Computed values

The (100) surface of Al3Sn [I4/mmm] (4.3 Å film) was studied in PBEsol, where its workfunction equals 4.48 eV.
Within PBE, a two-dimensional (2D) nanosheet of WZrSe4 is found to have a workfunction of 5.52 eV.
Within PBE, the (101) surface of ditantalum silicide [I4/mcm] (3.9 Å slab) is found to have a workfunction of 3.89 eV.
The (11-20) surface of CoCu [R-3m] (6.2 Å slab) was studied in PBE, where its workfunction equals 4.48 eV.